r²SCAN predicts that SrRhSi<sub>6</sub> [P4/mmm, No. 123] has a ρ of 4.326 g/cm^3, a mean distance to the closest neighbouring atom of 2.553 Å, an a-axis length of 4.393 Å, a unit-cell parameter c of 7.140 Å and an average Si-site bond length (first coordination sphere) of 2.697 Å.
HSE gives ScAgTe<sub>2</sub> [P3m1, No. 156] a ρ of 5.776 g/cm^3, a mean distance to the closest neighbouring atom of 2.807 Å, an a-axis length of 4.256 Å, a unit-cell parameter c of 7.478 Å and an average Te-site bond length (first coordination sphere) of 2.905 Å.
r²SCAN gives CaF2-type PtAl<sub>2</sub> (-2.4% uniaxial deformation along [001]) a ρ of 8.083 g/cm^3, a mean distance to the closest neighbouring atom of 2.552 Å, a minimum distance from Pt to its nearest neighbors of 2.552 Å, a longest Pt–neighbour distance in the first coordination sphere of 2.552 Å and a mean strain normal to the load axis of 0.929 %. In the lab, unstrained PtAl2 (Fm-3m) shows a density of 7.963 g/cm³ (X-ray).
r²SCAN gives Al<sub>2</sub>C [P-3m1, No. 164] a ρ of 2.467 g/cm^3, a mean distance to the closest neighbouring atom of 2.239 Å, an a-axis length of 2.607 Å, a unit-cell parameter c of 15.09 Å and an average distance from the C site to its 3 nearest neighbors of 1.505 Å.
r²SCAN gives Ga<sub>4</sub>P<sub>3</sub>Sb [Amm2, No. 38] a ρ of 4.601 g/cm^3, a mean distance to the closest neighbouring atom of 2.396 Å, an a-axis length of 3.975 Å, a lattice parameter b of 7.962 Å, a unit-cell parameter c of 11.26 Å and an average distance from the Ga site to its 4 nearest neighbors of 2.438 Å.
HSE gives BaCaH<sub>2</sub>O<sub>2</sub>At<sub>2</sub> [Cm, No. 8] a ρ of 5.053 g/cm^3, a mean distance to the closest neighbouring atom of 1.893 Å, an a-axis length of 12.77 Å, a lattice parameter b of 4.418 Å, a unit-cell parameter c of 7.830 Å and a lattice angle β of the conventional cell of 110.1 °.
GGA-PBEsol gives Ti<sub>2</sub>AuZn [I4/mmm, No. 139] a ρ of 9.582 g/cm^3, a mean distance to the closest neighbouring atom of 2.771 Å, an a-axis length of 3.919 Å, a unit-cell parameter c of 8.080 Å and an average distance from the Au site to its 12 nearest neighbors of 2.800 Å.
r²SCAN predicts that Ag<sub>2</sub>MnSnSe<sub>4</sub> [I-42m, No. 121] has a ρ of 5.412 g/cm^3, a mean distance to the closest neighbouring atom of 2.578 Å, an a-axis length of 5.898 Å, a unit-cell parameter c of 12.44 Å and an average distance from the Mn site to its 4 nearest neighbors of 2.555 Å.